Calculated properties

Task: estimate the r²SCAN+rVV10 result for a free-standing (100) film of 6 cation layers cut from antipolar orthorhombic (Pbca) Hf0.5Zr0.5O2 (indexed on a 10.0 × 5.2 × 5.1 Å cell, Hf and Zr in alternate planes, at +1.5% biaxial strain, bare) (remark: not checked against measurements).
Answer: mean bond length of O bound to 2 cations (at the surface) 1.98 Å, mean Bader charge of O bound to 2 cations (at the surface) -1.22 e, mean bond length of O bound to 4 cations (at the surface) 2.24 Å and mean Bader charge of O bound to 4 cations (at the surface) -1.37 e

Task: estimate the r²SCAN+rVV10 result for a free-standing (110) film of 12 cation layers cut from monoclinic (P21/c) HfO2 (bare) (remark: not checked against measurements).
Answer: mean bond length of O bound to 2 cations (at the surface) 1.98 Å, mean Bader charge of O bound to 2 cations (at the surface) -1.25 e, mean bond length of O bound to 3 cations (at the surface) 2.10 Å and mean Bader charge of O bound to 3 cations (at the surface) -1.31 e

Q: What does r²SCAN+rVV10 give for a vacuum-separated ZrO2 (001) slab containing 6 cation planes and constructed from the non-centrosymmetric orthorhombic structure (space group Pca2_1) (polar axis c, bare, faces named by its polarization as cut) (remark: not checked against measurements; the film left that phase as it relaxed, and what it became depends on the search)?
A: The mean bond length of O bound to 2 cations (at the polarization's positive face) is 2.03 Å, the mean Bader charge of O bound to 2 cations (at the polarization's positive face) is -1.27 e, the mean bond length of O bound to 3 cations (at the polarization's positive face) is 2.10 Å and the mean Bader charge of O bound to 3 cations (at the polarization's positive face) is -1.33 e.